First-principles data

B5CK (space group Pmc2_1) by DFT (PBE) → density 2.47 g/cm³, cohesive energy 5.83 eV/atom
BCFeMnO6 (space group P2/c) by r2SCAN+U → density 3.98 g/cm³, energy above competing phases 27 meV/atom
cubic sodium perchlorate by r2SCAN meta-GGA → density 2.10 g/cm³, energy above competing phases 204 meV/atom, cohesive energy 2.80 eV/atom; vs expt.: NaClO4 (Cmcm): cohesive energy = 2.818 eV per atom; NaClO4 (orthorhombic, Cmcm): density = 2.5 g/cm³ (single crystal)
Br6CoLiRb2 (space group P-3m1) by r2SCAN+rVV10 → density 4.24 g/cm³, energy above competing phases 5 meV/atom, cohesive energy 3.08 eV/atom
cubic double perovskite Ba2O6ReZn by r2SCAN meta-GGA → density 7.77 g/cm³, energy above competing phases 3 meV/atom, cohesive energy 5.41 eV/atom
Be2H9Nb (space group P422) by r2SCAN meta-GGA → density 1.90 g/cm³, energy above competing phases 104 meV/atom, cohesive energy 2.93 eV/atom, states at Fermi level 0.02 per eV per atom
URh2As2 (space group P4/nmm) by r2SCAN meta-GGA → density 10.96 g/cm³, energy above competing phases 19 meV/atom, cohesive energy 5.20 eV/atom, states at Fermi level 0.72 per eV per atom
B2C2Mg (space group Cmce) by r2SCAN meta-GGA → density 2.44 g/cm³, energy above competing phases -117 meV/atom, cohesive energy 6.09 eV/atom
Ti6RhGe (space group F4132) by DFT (PBEsol) → density 6.26 g/cm³, states at Fermi level 1.15 per eV per atom
SiPN3 (space group Cc) by DFT (PBE) → density 2.91 g/cm³, energy above competing phases 12 meV/atom, cohesive energy 5.40 eV/atom
CuF5Fe (space group P-1) by r2SCAN meta-GGA → density 4.31 g/cm³, energy above competing phases 42 meV/atom, cohesive energy 4.09 eV/atom
C2CaN2Ni (space group P6_3/mmc) by r2SCAN+rVV10 → density 2.65 g/cm³, energy above competing phases 432 meV/atom, cohesive energy 5.63 eV/atom, states at Fermi level 0.11 per eV per atom
CaSe2Sn (space group R-3m) by r2SCAN meta-GGA → density 4.84 g/cm³, cohesive energy 3.92 eV/atom
LiNiVO4 (lithium nickel vanadate) (space group Cmcm) by r2SCAN+U → density 4.09 g/cm³, energy above competing phases 16 meV/atom; vs expt.: LiNiVO4 (spinel, Fd-3m): density = 4.328 g/cm³ (X-ray density)
HLaMoSi (space group P4/nmm) by r2SCAN meta-GGA → density 6.21 g/cm³, cohesive energy 4.74 eV/atom, states at Fermi level 0.41 per eV per atom
BiScSe3 (space group Pnma) by DFT (PBE) → density 6.48 g/cm³, cohesive energy 3.87 eV/atom
Ni6PdPt (space group P-6m2) by DFT (PBE) → density 11.16 g/cm³, energy above competing phases 33 meV/atom, cohesive energy 4.73 eV/atom, states at Fermi level 2.17 per eV per atom
Hf3Ir2Pt13Sn2 (space group P2/m) by DFT (PBE) → density 18.65 g/cm³, energy above competing phases 27 meV/atom, cohesive energy 6.37 eV/atom, states at Fermi level 0.47 per eV per atom
As2FrMn2 (space group I4/mmm) by r2SCAN meta-GGA → density 5.83 g/cm³, energy above competing phases -44 meV/atom, states at Fermi level 0.73 per eV per atom
Ba2IrO4 (space group I4/mmm) by r2SCAN+rVV10 → density 8.29 g/cm³, energy above competing phases 1 meV/atom, cohesive energy 5.54 eV/atom, states at Fermi level 0.39 per eV per atom
BaNi2Sn2 (space group P4/nmm), no spin by r2SCAN meta-GGA → density 7.37 g/cm³, cohesive energy 3.93 eV/atom, states at Fermi level 0.674 per eV per atom
LiNiCl3 (space group Fddd) by r2SCAN+U → density 2.98 g/cm³
MoNbSe6Ta (space group P1) by r2SCAN+rVV10 → density 7.23 g/cm³, energy above competing phases 19 meV/atom, cohesive energy 5.03 eV/atom, states at Fermi level 0.66 per eV per atom
Li11Rb2Se6 (space group R3m) by r2SCAN meta-GGA → density 2.68 g/cm³, energy above competing phases 62 meV/atom, cohesive energy 3.07 eV/atom, states at Fermi level 0.04 per eV per atom